First-principles data

| Crystal | Symmetry | Case | Method | Calculated band-gap energy [eV] |
|---|---|---|---|---|
| triclinic MgGaAlSe2TeS | P1 | P1 order with 67% unlike pairs | mBEEF | 2.50 |
| hexagonal Pd6HfGe4 | P-6m2 | on the lattice of Ni6HfGe4 | vdW-DF2 | 0.00 |